Computed values

At the PET-OMat-S (machine-learned potential) level, AuPt₂Sr₆ (space group P3̄1m, #162) shows a formation energy of -0.63 eV/atom.